Simulation summary

DD-RSH-CAM gives a Sn-on-Cd substitution in cubic ordered Mg$_{0.75}$Cd$_{0.25}$Te in P$\bar{4}$3m (alloy with ordered site occupancies) a q$_{max}$ (stable charge states) of 2 e and a minimum stable charge q$_{min}$ of -1 e.
r2SCAN with HSE06 band edges predicts that a Pt-on-Al substitution in monoclinic YAl$_3$N$_4$ in Cm (ordered alloy, Wyckoff position 2a, coordinated by 4 N at an average distance of 1.95 Å) (remark: a further charge may be stable) has a q$_{max}$ (stable charge states) of 3 e and a minimum stable charge q$_{min}$ of -3 e.
DD-RSH-CAM gives Ru on Al's site in luzonite Ga3AlAs4 in P-43m (an ordered alloy) a q$_{max}$ (stable charge states) of 1 e and a minimum stable charge q$_{min}$ of -2 e.
HSE06 gives a Fe-on-Y substitution in cubic yttrium oxide (substitutional site 8a, coordination number 6 with O ligands, mean bond length at the site 2.28 Å) (remark: a charge may not be stable; a further charge may be stable; this method missed its lab check) a q$_{max}$ (stable charge states) of 2 e.
HSE06 predicts that the K interstitial in cubic ordered AlSb$_{0.125}$As$_{0.875}$ in F$\bar{4}$3m (alloy with ordered site occupancies) (remark: a lower state may be missing; this method missed its lab check) has a q$_{max}$ (stable charge states) of 1 e and a minimum stable charge q$_{min}$ of 0.00 e.
r2SCAN+rVV10 with HSE06 band edges gives a B-on-Mg substitution in tetragonal ordered Mg$_{0.5}$Zn$_{0.5}$Se in P$\bar{4}$m2 (alloy with ordered site occupancies) (remark: a charge may not be stable; a further charge may be stable; this method missed its lab check) a q$_{max}$ (stable charge states) of 1 e and a minimum stable charge q$_{min}$ of -1 e.
r2SCAN with HSE06 band edges gives the Fe interstitial in cubic ordered In$_{0.25}$Al$_{0.75}$P in P$\bar{4}$3m (alloy with ordered site occupancies) (remark: a lower state may be missing; a charge may not be stable) a q$_{max}$ (stable charge states) of 3 e.
r2SCAN with HSE06 band edges predicts that interstitial Cu in InAl3As4 in P-43m (an ordered alloy) (remark: a lower state may be missing) has a q$_{max}$ (stable charge states) of 1 e and a minimum stable charge q$_{min}$ of -1 e.
HSE06 predicts that C on S's site beside C on S's site across the layer in free-standing monolayer 2H-MoS2 (remark: a charge is only barely stable) has an upper end of the range of stable charges of 0.00 e and a most negative thermodynamically stable charge of -2 e.
DD-RSH-CAM gives a Rh-on-Al substitution in tetragonal ordered AlSb$_{0.5}$As$_{0.5}$ in P$\bar{4}$m2 (alloy with ordered site occupancies) a q$_{max}$ (stable charge states) of 1 e and a minimum stable charge q$_{min}$ of -1 e.
DD-RSH-CAM gives a H-on-O substitution in orthorhombic ordered Mg$_{0.5}$Zn$_{0.5}$O in Pmc2$_1$ (ordered alloy, substitution at a 2a site surrounded by 2 magnesium and 2 zinc atoms, on average 1.98 Å away) (remark: this method missed its lab check) a q$_{max}$ (stable charge states) of 1 e and a minimum stable charge q$_{min}$ of 0.00 e.
DD-RSH-CAM predicts that a Ge-on-Al substitution in tetragonal ordered In$_{0.5}$Al$_{0.5}$P in P$\bar{4}$m2 (remark: this method missed its lab check) has a q$_{max}$ (stable charge states) of 1 e and a minimum stable charge q$_{min}$ of -1 e.
HSE06 gives As on Al's site in GaAlSb2 in P-4m2 (an ordered alloy) (remark: a charge may not be stable) a q$_{max}$ (stable charge states) of 2 e.
HSE06 gives the Pd interstitial in cubic ordered AlSb$_{0.75}$As$_{0.25}$ in P$\bar{4}$3m (alloy with ordered site occupancies) (remark: a lower state may be missing; a charge may not be stable; this method missed its lab check) a q$_{max}$ (stable charge states) of 1 e and a minimum stable charge q$_{min}$ of 0.00 e.
DD-RSH-CAM gives a C-on-Se substitution in cristobalite-like germanium diselenide in I$\bar{4}$2d (remark: a charge may not be stable; a further charge may be stable) a q$_{max}$ (stable charge states) of 2 e.
DD-RSH-CAM predicts that a Se-on-O substitution in cubic dysprosium oxide (remark: a further charge may be stable; the carriers may be the host's own; a charge may not be stable) has a q$_{max}$ (stable charge states) of 6 e.